DFT results

| Crystal | Symmetry | System | Functional | Electronic permittivity by independent particles on HSE06's bands |
|---|---|---|---|---|
| CdSiAsP | I2$_1$2$_1$2$_1$ | wavelength: 589 | HSE06 with independent particles | 9.16 |